DFT results

Calculations on monoclinic MoWGeSi3 (Pm) (under biaxial strain of -1% in the (001) plane) with PBEsol yield a DOS within ~0.4 eV of EF of 0.159 states/eV per atom, an elastic strain energy of 4.289 meV per atom and a mean biaxial stress (tension positive) of -5.001 GPa.
With LDA, we obtain for Ta6VSiC4 (P-6m2) a DOS within ~0.4 eV of EF of 0.617 states/eV per atom, a spin polarization ratio near the Fermi energy of 1.96 % and a maximum site-projected spin moment of 0.843 μ_B.